Calculated properties

Calculations on Hf1 S4 Zr1 (space group P-3m1, No. 164) with LDA (VWN) yield a CBM effective mass of 0.54 mₑ. Calculations on S1 Se1 Te2 Zn4 (space group Pm, No. 6) with PBE+D3(BJ) yield a CBM effective mass of 0.10 mₑ. With GFN1-xTB (tight binding), we obtain for Ge2 Si3 (space group C2/m, No. 12) (+2.4% biaxial strain parallel to (001), zero out-of-plane strain) (remark: doubtful) a CBM effective mass of 0.32 mₑ. With GGA-PBEsol, we obtain for ZnNiSi2O6 (space group C2/c) a CBM effective mass of 3.81 mₑ. With GGA-PBE, we obtain for Na2NbSbO6 (space group R-3) (R-3 order with 100% unlike pairs) a CBM effective mass of 0.62 mₑ. With GGA-PBE, we obtain for O2 Ti1 (space group P42/nmc, No. 137) a CBM effective mass of 0.78 mₑ. As measured, O2 Ti1 (anatase, I41/amd) has an electron mass of 1 m_e (smallest effective mass, slightly oxygen-deficient). With GGA-PBEsol, we obtain for Hf1 O8 Zr3 (space group Cmmm, No. 65) (remark: doubtful) a CBM effective mass of 0.82 mₑ. With RPBE, we obtain for ZnPtO3 (space group Cmcm) (at 2 GPa) a CBM effective mass of 0.97 mₑ. Calculations on As1 Li2 Nb1 O6 (space group R3, No. 146) with GGA-PBE yield a CBM effective mass of 1.08 mₑ. Calculations on alpha-Ge3N4 (-2.25% [1-100] uniaxial strain, lateral dimensions fixed) with GGA-PBEsol yield a CBM effective mass of 0.27 mₑ. With TASK, we obtain for N8 Si3 Zr3 (space group R3, No. 146) a CBM effective mass of 0.94 mₑ. Calculations on Fe1 Hf2 K1 O6 (space group Amm2, No. 38) with GGA-PBEsol (remark: not the ground state; doubtful) yield a CBM effective mass of 4.45 mₑ. With DFT-LDA, we obtain for Pb4SSeTe2 (space group R3m) (+1% biaxial strain in the (0001) plane) (remark: doubtful: the gap is so narrow that the bands may be inverted) a CBM effective mass of 0.11 mₑ. Calculations on Sc4InN5 (space group R-3m) with GGA-PBEsol yield a CBM effective mass of 0.36 mₑ. Calculations on a free-standing 2D crystal of Pt2 S2 Se4 Ti1 with GFN1-xTB (tight binding) (remark: doubtful) yield a CBM effective mass of 4.91 mₑ. Calculations on Ga2 O6 Sc1 Y1 (space group P-3m1, No. 164) with GGA-PBEsol yield a CBM effective mass of 0.36 mₑ.